| Compound | Space group | Case | Functional | Remark | Result |
|---|---|---|---|---|---|
| Y3AsS2 | P-3m1, trigonal | - | BEEF-vdW | - | average DOS within approximately ±0.2 eV of the Fermi level 0.392 states/eV per atom |
| VCu | Cmmm, orthorhombic | - | DFT (r2SCAN) | - | density 7.620 g cm⁻³; mean nearest-neighbour distance 2.466 Å; lattice parameter a 6.213 Å; lattice parameter b 6.347 Å; c 2.531 Å; ⟨d⟩ from the Cu site to its 13 NNs 2.670 Å |
| InAl3P2SbAs | Amm2, orthorhombic | - | DFT (r2SCAN) | - | average volume per atom 24.4 Å^3/atom |
| BaCu2Al | R-3m, rhombohedral | +0.75% uniaxial strain along [0001] | DFT (r2SCAN) | - | lattice parameter a 4.298 Å; c 17.33 Å; density 5.237 g cm⁻³; mean nearest-neighbour distance 2.673 Å; distance from aluminum to the closest atom in its first coordination shell 2.500 Å; longest Al–neighbour distance in the first coordination sphere 2.500 Å |
| Zr2S3Te | P3m1 | +0.5% biaxial strain in the (0001) plane | rVV10 | - | lowest q = 0 optical phonon frequency ν_opt (minus sign if imaginary) 26.20 cm⁻¹ |
| Ti3Au | P4/mmm, tetragonal | - | DFT-PBEsol | - | θ_D from elastic constants 312.6 K |
| Ba2N2H | C2/c, monoclinic | -1% biaxial strain in the (001) plane | DFT (r2SCAN) | - | lowest q = 0 optical phonon frequency ν_opt (minus sign if imaginary) 68.32 cm⁻¹ |
| Ca4TeSF4 | C2/m, monoclinic | - | DFT-PBEsol | without LO-TO splitting | highest phonon wavenumber at q = 0 (without LO–TO splitting) 333 cm⁻¹ |
| wolframite-type gallium orthotantalate | - | - | DFT (LDA) | - | average volume per atom 10.4 Å^3/atom |
| Cs2CaCd2Se4 | C2/m, monoclinic | -3% biaxial strain in the (010) plane | DFT (r2SCAN) | - | lowest q = 0 optical phonon frequency ν_opt (minus sign if imaginary) 47.08 cm⁻¹; ε_∞ (isotropic average) 4.836; static refractive index n(0) averaged over directions 2.199 |
| YHBr2 | P6_3/mmc, hexagonal | -2.4% biaxial strain in the (0001) plane | rVV10 | - | total energy per atom referenced to zero strain 9.973 meV/atom; average in-plane stress (σ_xx + σ_yy)/2 (tensile > 0) -3.108 GPa |
| Ir2CuZn | P4mm | - | DFT (r2SCAN) | - | lattice parameter a 2.720 Å; c 7.264 Å; density 15.86 g cm⁻³; mean nearest-neighbour distance 2.619 Å; avg. distance from Zn to its 12 NNs 2.665 Å |